An O atom (bonded to 1 In, 1 Ga and 2 Zn; 3.86 Å from the defect) at interstitial H (charge -1; as H on metal; nearest metals Ga at 1.6 Å, Ga at 2.0 Å, In at 2.6 Å, Zn at 3.5 Å and Zn at 3.5 Å) in a-InGaZnO4 obtained at a quenching rate of 270 K ps⁻¹ was studied in r²SCAN (remark: such values missed their lab check; a learned potential made the glass; usually not the lowest form at this charge), where its C_Q (e²qQ/h) of ¹⁷O equals 2.48 MHz and its ηQ equals 0.60.
A Cl atom (in Cl3MoO; bonded to Mo, and to 2 Ru of the surface; one of 2 alike) of the adsorbed product of the step MoOCl4 → MoOCl3* + Cl* on bare Ru(0001) slab (surface coverage 0.99 nm⁻²) was studied in r2SCAN ΔSCF on r2SCAN+rVV10 geometries (remark: its lab check passed, but had no case like this; the product may have lower forms), where its binding energy of the Cl 2p3/2 photoemission line (zero at the Fermi level, calibrated using one measured line) equals 198.67 eV.
gaseous SeBr2 (name: selenium dibromide) was studied in ωB97X-D3(BJ), where its zero-point vibrational energy equals 0.047 eV.
Substitutional chlorine on the nitrogen site (Cl_N) in AlN (charge q = 0, with off-site relaxation of Cl) was studied in PBEsol (partly with r2SCAN force constants) + T-matrix (remark: not checked against measurements; the change in the bonds probably reaches beyond the atoms calculated), where its resonant frequency of phonon–defect scattering equals 3.0 THz.
initially bare monoclinic ZrO2(-111), after replacing 10.5 O per nm² by 2 F each (1.33 nm² cell) was studied in r2SCAN+rVV10 (remark: a rebuilt layer, which a real surface needn't reach), where its slab VBM vs. vacuum equals -8.85 eV and its vacuum-aligned CBM energy of the slab equals -4.74 eV.
the gas-phase dipolar dissociation e⁻ + SnF → Sn⁺ + F⁻ + e⁻ was studied in ωB97M-V//ωB97X-D3(BJ) (remark: not checked against measurements), where its 0 K thermochemical threshold energy equals 8.63 eV.
Within r²SCAN, an In atom (bonded to 5 O; to 6 O without the defect; 3.91 Å from the defect) at an O vacancy (charge 0; the missing O was bonded to 1 In, 1 Ga and 1 Zn; nearest metals In at 1.4 Å, Zn at 1.9 Å, Zn at 2.7 Å, Ga at 3.1 Å and In at 3.4 Å) in a-InGaZnO (In:Ga:Zn = 4:2:3) (remark: not checked against measurements; a learned potential made the glass; with the core hole its sign may differ) is found to have an In 1s binding energy shift without final-state effects, relative to the In average in the defect-free film of -0.13 eV and an In 1s binding energy shift in the initial-state approximation, relative to the same atom without the defect of -0.13 eV.
Within B3LYP-D4/C-PCM with no outer waters, [In(C6H4O2)(OH)(H2O)3] dissolved in water (octahedral, singlet, ligand bound by 2 phenolic O; ligand, in any protonation state: catecholate) is found to have a shortest bond length from In to the ligand's phenolic O of 2.121 Å, a longest bond length from In to the ligand's phenolic O of 2.137 Å, an indium–hydroxide bond length of 2.060 Å, a length of the shortest In–OH₂ bond of 2.310 Å and a maximum In–O(water) bond length of 2.340 Å.